DFT results

When TiIrP (space group P-62m) is calculated with DFT (PBEsol), the Hill shear modulus is 101.0 GPa, the aggregate Young's modulus Y (VRH) is 266.5 GPa, the elastic modulus C$_{11}$ is 416.5 GPa, the elastic modulus C$_{12}$ is 185.7 GPa, the elastic modulus C$_{13}$ is 172.3 GPa and the elastic modulus C$_{33}$ is 328.6 GPa.
We ran r2SCAN+D3(BJ) on a neutral Al vacancy (site 2 of 4) in orthorhombic ordered Ga$_{0.125}$Al$_{0.875}$As (space group Amm2) (64-atom supercell, referenced to the pure elements) (remark: doubtful: it includes the strain energy of another functional's geometry) and found that its ΔE$_{f}$ is 4.66 eV.